{"formula": "Ta2S5", "sg": "No. 10", "case": "at 3 GPa", "xc": "DFT (LDA)", "computed band gap [eV]": 0.00}